Calculated properties

When a sheet of PbGeS2 is calculated with GGA-PBE (remark: doubtful: the cell and its end members may not have kept one structure), the alloy formation energy referenced to the corresponding PbS and GeS sheets is 28.12 meV/atom.